At the PBEsol on HSE06 geometries level, Cd at the Ga position next to Zn at the Ga position (CdGa–ZnGa) in gallium monophosphide (GaP) (charge -1, spin 1/2, about Cs symmetry, nucleus: P with 4 Ga at 2.35 to 2.37 Å, 3.73 Å from the atom with the most spin, mean of 2 alike) (remark: the isotropic part lacks core polarization; in a test radical the isotropic part was over 25% off the all-electron value) shows an isotropic ³¹P hyperfine coupling a of 10.4 MHz and an axial ³¹P hyperfine coupling b (A∥ = a + 2b) of 9.91 MHz. According to r²SCAN on HSE06 geometries, antisite P on the In sublattice next to an In-site vacancy (PIn–VIn) in indium monophosphide (InP) (charge 0, spin 1/2, about Cs symmetry, nucleus: P with 3 In at 2.55 to 2.56 Å, with the most spin) (remark: a lower, rearranged state exists; the isotropic part lacks core polarization) has an isotropic ³¹P hyperfine coupling a of 375 MHz and an axial ³¹P hyperfine coupling b (A∥ = a + 2b) of 224 MHz.